DFT results

formula & space group & measured & functional & remark & heat of formation [eV per atom] \\
\hline
LaNi2In & Pmma & - & RPA@r2SCAN & - & -0.39 \\
ZrSnTe4 & Imm2 & - & MACE-MPA-0 (machine-learned potential) & doubtful: it includes the strain energy of another functional's geometry & -0.55 \\
FK$_3$O$_4$Te & No. 215 & - & DFT (r2SCAN) & - & -1.86 \\
AlInSe$_4$Sr & No. 125 & - & MACE-MPA-0 (machine-learned potential) & - & -1.14 \\
Cs2KHS2O8 & C2/m & - & MACE-MPA-0 (machine-learned potential) & - & -1.88 \\
AgBiCa & No. 187 & - & SCAN & doubtful: it includes the strain energy of another functional's geometry & -0.59 \\
V3O4Se2 & P3m1 & - & r2SCAN+D3(BJ) & doubtful & -1.58 \\
BiSb$_5$Te$_9$ & No. 156 & - & rVV10 & - & -0.14 \\
PtS$_6$Se$_2$Sn$_3$ & No. 5 & - & SevenNet-l3i5 (machine-learned potential) & - & -0.35 \\
Ba$_4$LiPt & No. 12 & - & PET-OMat-S (machine-learned potential) & - & -0.25 \\
Ba$_5$Si & No. 123 & - & optPBE-vdW & - & -0.08 \\
Al$_3$RuTi & No. 156 & - & SevenNet-l3i5 (machine-learned potential) & - & -0.45 \\
Pt2Si3 & P-3m1 & - & RPA@r2SCAN & doubtful: it includes the strain energy of another functional's geometry & -0.23 \\
CoS & No. 194 & CoS (α): formation enthalpy -0.429 eV/atom (298 K) & DFT (r2SCAN) & - & -0.12 \\
C$_4$TaW$_2$Zr & No. 10 & - & r2SCAN+SOC & - & -0.38 \\
NbSnPtS6 & P3m1 & - & r2SCAN+rVV10 & - & -0.76 \\